FeMoO3 in R-3, start: HSE06; DFT (HSE06); band gap of the HSE06 run from which G0W0 starts 1.19 eV